Relaxed structures from a DFT study of these cases, among others:
- the reaction 1/2 Cl2(g) → Cl(surface) on W(110), with half a layer of O in threefold hollows (2×1), after adsorbing 3.5 Cl per nm²
- the reaction Cl(g) → Cl(surface) on W(110), with half a layer of O in threefold hollows (2×1), after adsorbing 3.5 Cl per nm²
- the reaction HCl(g) → Cl(surface) + 1/2 H2(g) on W(110), with half a layer of O in threefold hollows (2×1), after adsorbing 3.5 Cl per nm²
- the removal of one surface atom as W(g) on W(110), with half a layer of O in threefold hollows (2×1), after adsorbing 3.5 Cl per nm²
- the removal of one surface atom as WO2Cl2(g) on W(110), with half a layer of O in threefold hollows (2×1), after adsorbing 3.5 Cl per nm²
- the reaction 1/2 Cl2(g) → Cl(surface) on W(110), with half a layer of O in threefold hollows (2×1), after adsorbing 7.1 Cl per nm²
- the reaction Cl(g) → Cl(surface) on W(110), with half a layer of O in threefold hollows (2×1), after adsorbing 7.1 Cl per nm²
- the reaction HCl(g) → Cl(surface) + 1/2 H2(g) on W(110), with half a layer of O in threefold hollows (2×1), after adsorbing 7.1 Cl per nm²

They can include metastable forms and reference structures, such as a clean host or a free molecule. Learned potentials proposed many of the starting structures, and made any amorphous part.

The starting surface (O8W64), relaxed in r2SCAN+rVV10 with the first 32 atoms held:
72
Lattice="10.9511 0 0 -3.6504 10.3248 0 0 0 27" pbc="T T F"
W 0.913 1.291 2
W 3.65 1.291 2
W 6.388 1.291 2
W 9.126 1.291 2
W 0 3.872 2
W 2.738 3.872 2
W 5.475 3.872 2
W 8.213 3.872 2
W -0.913 6.453 2
W 1.825 6.453 2
W 4.563 6.453 2
W 7.301 6.453 2
W -1.825 9.034 2
W 0.913 9.034 2
W 3.65 9.034 2
W 6.388 9.034 2
W 0 0 4.235
W 2.738 0 4.235
W 5.476 0 4.235
W 8.213 0 4.235
W -0.913 2.581 4.235
W 1.825 2.581 4.235
W 4.563 2.581 4.235
W 7.301 2.581 4.235
W -1.825 5.162 4.235
W 0.913 5.162 4.235
W 3.65 5.162 4.235
W 6.388 5.162 4.235
W -2.738 7.744 4.235
W 0 7.744 4.235
W 2.738 7.744 4.235
W 5.475 7.744 4.235
W 0.903 1.301 6.5
W 3.632 1.302 6.462
W 6.379 1.3 6.5
W 9.108 1.302 6.461
W -0.009 3.882 6.5
W 2.72 3.883 6.461
W 5.466 3.882 6.5
W 8.195 3.883 6.461
W -0.922 6.463 6.499
W 1.807 6.464 6.461
W 4.553 6.463 6.5
W 7.283 6.465 6.462
W -1.835 9.044 6.5
W 0.894 9.045 6.461
W 3.641 9.044 6.5
W 6.37 9.045 6.461
W 5.377 0.084 8.663
W 10.852 0.084 8.662
W 1.841 2.557 8.717
W 7.317 2.557 8.717
W 4.464 2.665 8.664
W 9.94 2.664 8.664
W 0.928 5.138 8.717
W 6.403 5.138 8.717
W 3.552 5.246 8.663
W 9.027 5.247 8.662
W 0.015 7.719 8.717
W 5.492 7.72 8.718
W 2.639 7.827 8.663
W 8.115 7.827 8.664
W -0.897 10.301 8.717
W 4.578 10.3 8.717
O 1.334 0.908 9.856
O 6.809 0.91 9.856
O 0.421 3.49 9.856
O 5.897 3.49 9.856
O -0.492 6.071 9.856
O 4.984 6.071 9.856
O -1.404 8.652 9.856
O 4.072 8.652 9.856

The surface at one coverage (Cl4O8W64), relaxed in r2SCAN+rVV10 with the first 32 atoms held:
76
Lattice="10.9511 0 0 -3.6504 10.3248 0 0 0 27" pbc="T T F"
W 0.913 1.291 2
W 3.65 1.291 2
W 6.388 1.291 2
W 9.126 1.291 2
W 0 3.872 2
W 2.738 3.872 2
W 5.475 3.872 2
W 8.213 3.872 2
W -0.913 6.453 2
W 1.825 6.453 2
W 4.563 6.453 2
W 7.301 6.453 2
W -1.825 9.034 2
W 0.913 9.034 2
W 3.65 9.034 2
W 6.388 9.034 2
W 0 0 4.235
W 2.738 0 4.235
W 5.476 0 4.235
W 8.213 0 4.235
W -0.913 2.581 4.235
W 1.825 2.581 4.235
W 4.563 2.581 4.235
W 7.301 2.581 4.235
W -1.825 5.162 4.235
W 0.913 5.162 4.235
W 3.65 5.162 4.235
W 6.388 5.162 4.235
W -2.738 7.744 4.235
W 0 7.744 4.235
W 2.738 7.744 4.235
W 5.475 7.744 4.235
W 0.893 1.298 6.5
W 3.634 1.306 6.453
W 6.375 1.309 6.494
W 9.118 1.305 6.474
W -0.013 3.89 6.494
W 2.73 3.886 6.474
W 5.456 3.88 6.5
W 8.197 3.887 6.453
W -0.932 6.461 6.5
W 1.809 6.468 6.453
W 4.55 6.471 6.494
W 7.293 6.467 6.474
W 0.905 9.048 6.474
W 3.631 9.042 6.5
W 6.372 9.049 6.453
W -1.838 9.052 6.494
W 2.717 0.003 8.67
W 10.876 0.027 8.697
W 5.343 0.14 8.7
W 1.798 2.571 8.707
W 4.488 2.609 8.697
W 7.28 2.584 8.67
W 9.906 2.721 8.7
W 0.891 5.165 8.67
W 6.361 5.152 8.707
W 9.051 5.19 8.697
W 3.518 5.302 8.7
W -0.028 7.733 8.707
W 5.455 7.747 8.67
W 2.663 7.771 8.697
W 8.081 7.883 8.7
W 4.535 10.315 8.707
O 1.406 0.899 9.864
O 6.817 0.957 9.857
O 0.429 3.538 9.857
O 5.969 3.48 9.864
O -0.419 6.062 9.864
O 4.992 6.119 9.857
O 4.144 8.643 9.864
O -1.396 8.701 9.857
Cl 9.657 0.932 10.643
Cl 3.269 3.513 10.643
Cl 7.832 6.095 10.643
Cl 1.444 8.676 10.643

The surface at one coverage (Cl8O8W64), relaxed in r2SCAN+rVV10 with the first 32 atoms held:
80
Lattice="10.9511 0 0 -3.6504 10.3248 0 0 0 27" pbc="T T F"
W 0.913 1.291 2
W 3.65 1.291 2
W 6.388 1.291 2
W 9.126 1.291 2
W 0 3.872 2
W 2.738 3.872 2
W 5.475 3.872 2
W 8.213 3.872 2
W -0.913 6.453 2
W 1.825 6.453 2
W 4.563 6.453 2
W 7.301 6.453 2
W -1.825 9.034 2
W 0.913 9.034 2
W 3.65 9.034 2
W 6.388 9.034 2
W 0 0 4.235
W 2.738 0 4.235
W 5.476 0 4.235
W 8.213 0 4.235
W -0.913 2.581 4.235
W 1.825 2.581 4.235
W 4.563 2.581 4.235
W 7.301 2.581 4.235
W -1.825 5.162 4.235
W 0.913 5.162 4.235
W 3.65 5.162 4.235
W 6.388 5.162 4.235
W -2.738 7.744 4.235
W 0 7.744 4.235
W 2.738 7.744 4.235
W 5.475 7.744 4.235
W 0.899 1.3 6.469
W 3.634 1.303 6.49
W 6.374 1.3 6.469
W 9.109 1.303 6.49
W -0.017 3.884 6.49
W 2.724 3.881 6.469
W 5.459 3.884 6.49
W 8.2 3.881 6.469
W -0.926 6.463 6.469
W 1.808 6.465 6.49
W 4.549 6.463 6.469
W 7.284 6.465 6.49
W -1.842 9.046 6.49
W 0.899 9.044 6.469
W 3.634 9.046 6.49
W 6.374 9.044 6.469
W 2.641 0.068 8.66
W 5.4 0.053 8.74
W 8.117 0.068 8.66
W 10.875 0.054 8.74
W 1.749 2.635 8.74
W 4.466 2.649 8.66
W 7.225 2.635 8.74
W 9.942 2.649 8.66
W 0.816 5.231 8.66
W 3.575 5.216 8.74
W 6.291 5.231 8.66
W 9.05 5.216 8.74
W -0.076 7.797 8.74
W 2.641 7.812 8.66
W 5.399 7.797 8.74
W 8.117 7.812 8.66
O 1.373 0.965 9.874
O 6.848 0.965 9.874
O 3.198 3.546 9.874
O 8.673 3.546 9.874
O -0.453 6.128 9.874
O 5.023 6.127 9.874
O 1.372 8.709 9.874
O 6.848 8.709 9.874
Cl 4.136 0.947 10.64
Cl 9.611 0.947 10.641
Cl 0.485 3.528 10.64
Cl 5.961 3.528 10.641
Cl 2.311 6.109 10.641
Cl 7.786 6.109 10.64
Cl -1.34 8.69 10.64
Cl 4.136 8.69 10.64

The surface at one coverage (Cl12O8W64), relaxed in r2SCAN+rVV10 with the first 32 atoms held:
84
Lattice="10.9511 0 0 -3.6504 10.3248 0 0 0 27" pbc="T T F"
W 0.913 1.291 2
W 3.65 1.291 2
W 6.388 1.291 2
W 9.126 1.291 2
W 0 3.872 2
W 2.738 3.872 2
W 5.475 3.872 2
W 8.213 3.872 2
W -0.913 6.453 2
W 1.825 6.453 2
W 4.563 6.453 2
W 7.301 6.453 2
W -1.825 9.034 2
W 0.913 9.034 2
W 3.65 9.034 2
W 6.388 9.034 2
W 0 0 4.235
W 2.738 0 4.235
W 5.476 0 4.235
W 8.213 0 4.235
W -0.913 2.581 4.235
W 1.825 2.581 4.235
W 4.563 2.581 4.235
W 7.301 2.581 4.235
W -1.825 5.162 4.235
W 0.913 5.162 4.235
W 3.65 5.162 4.235
W 6.388 5.162 4.235
W -2.738 7.744 4.235
W 0 7.744 4.235
W 2.738 7.744 4.235
W 5.475 7.744 4.235
W 7.332 6.458 6.442
W 0.9 9.039 6.432
W 6.376 9.059 6.435
W 0.885 1.281 6.508
W 3.623 1.295 6.471
W 6.337 1.331 6.477
W 9.08 1.305 6.463
W 2.772 3.848 6.512
W 5.48 3.912 6.514
W 8.211 3.897 6.466
W -0.902 6.436 6.489
W 1.834 6.454 6.471
W 4.576 6.472 6.461
W -1.853 9.019 6.452
W 3.621 9.055 6.465
W -0.027 3.874 6.55
W 5.283 0.131 8.632
W -2.742 7.762 8.609
W -1.049 10.23 8.642
W 8.052 0.077 8.674
W 1.605 2.266 8.742
W 7.161 2.639 8.687
W 9.759 2.616 8.705
O 2.649 3.913 8.668
W 1.021 5.234 8.742
W 6.468 5.246 8.658
W 3.797 5.49 8.749
W 0.057 7.766 8.662
W 2.718 7.891 8.677
W 5.494 7.872 8.665
W 7.078 10.297 8.762
W 9.087 5.172 8.904
O 6.666 1.012 9.8
O -0.276 6.164 9.84
O -1.338 8.584 9.812
O 1.238 0.705 9.913
O 5.209 6.27 9.865
O 4.138 8.747 9.854
Cl 3.849 1.344 10.264
Cl 5.918 3.674 10.444
Cl 9.413 0.97 10.625
Cl 0.364 3.368 10.563
Cl 6.952 8.498 10.574
Cl 1.451 8.663 10.649
O 8.639 5.275 10.89
Cl 2.547 5.618 10.883
W 8.604 5.43 12.722
Cl 6.358 5.969 12.685
Cl -1.822 7.681 12.722
Cl 8.221 3.138 12.832
Cl -0.086 5.081 13.057
Cl 8.395 5.455 15.041

The surface at one coverage (Cl16O8W64, net moment 1.2 μB), relaxed in r2SCAN+rVV10 with the first 32 atoms held:
88
Lattice="10.9511 0 0 -3.6504 10.3248 0 0 0 27" pbc="T T F"
W 0.913 1.291 2
W 3.65 1.291 2
W 6.388 1.291 2
W 9.126 1.291 2
W 0 3.872 2
W 2.738 3.872 2
W 5.475 3.872 2
W 8.213 3.872 2
W -0.913 6.453 2
W 1.825 6.453 2
W 4.563 6.453 2
W 7.301 6.453 2
W -1.825 9.034 2
W 0.913 9.034 2
W 3.65 9.034 2
W 6.388 9.034 2
W 0 0 4.235
W 2.738 0 4.235
W 5.476 0 4.235
W 8.213 0 4.235
W -0.913 2.581 4.235
W 1.825 2.581 4.235
W 4.563 2.581 4.235
W 7.301 2.581 4.235
W -1.825 5.162 4.235
W 0.913 5.162 4.235
W 3.65 5.162 4.235
W 6.388 5.162 4.235
W -2.738 7.744 4.235
W 0 7.744 4.235
W 2.738 7.744 4.235
W 5.475 7.744 4.235
W 3.663 1.302 6.444
W 9.141 1.334 6.425
W 0.002 3.88 6.446
W 8.198 3.884 6.444
W 7.353 6.418 6.397
W 0.905 9.034 6.446
W 0.911 1.29 6.506
W 6.386 1.297 6.497
W 2.722 3.892 6.459
W 5.457 3.885 6.495
W 1.81 6.437 6.451
W -0.918 6.461 6.482
W -1.802 9.06 6.463
W 3.609 9.064 6.5
W 4.506 6.482 6.577
W 6.391 9.058 6.617
O 6.04 7.081 7.812
W 8.374 0.117 8.489
W 4.54 2.541 8.537
W 2.753 0 8.609
W 9.057 5.256 8.634
W 1.816 2.55 8.712
W -0.964 2.789 8.651
W 0.865 5.163 8.712
W 6.325 5.223 8.674
W 2.506 7.678 8.671
W -0.061 7.787 8.688
W 7.33 2.673 8.767
W 3.565 5.113 8.81
W 1.816 10.287 8.755
Cl 6.77 9.403 9.084
O 5.851 1.659 9.784
O -0.549 6.146 9.802
O 0.442 3.506 9.903
O -1.179 8.863 9.982
O 1.75 0.952 10.09
O 4.996 5.699 10.09
O 6.752 3.985 10.318
Cl 7.73 6.621 10.272
Cl 3.52 9.189 10.349
Cl 8.805 1.69 10.564
Cl 3.377 3.255 10.584
Cl 2.238 6.169 10.665
Cl 4.424 0.033 11.577
W -1.523 10.071 11.618
W 6.259 5.06 11.771
Cl 7.055 9.718 12.152
Cl 5.435 6.929 12.726
Cl -1.199 8.076 12.87
Cl 1.902 1.679 12.999
Cl 8.133 4.695 13.004
Cl 5.142 3.594 13.073
W -2.353 9.89 14.127
Cl 7.58 8.101 15.136
Cl -0.186 0.951 15.2
Cl -0.635 10.098 15.549
